Crystal & Space group & Theory & Remark & Energy of mixing from MnP4 and MnAs4 in the P-1 structure [meV/atom] \\
\hline
Mn2As7P & P1 & SevenNet-l3i5 (machine-learned potential) & doubtful & 23.41 \\